| compound | space group | method | energy of formation [eV per atom] |
|---|---|---|---|
| Ta4NiC4 | I4/m | GGA-PBEsol | -0.45 |
| tetragonal MoTaN | P4/nmm | GGA-PBEsol | -0.90 |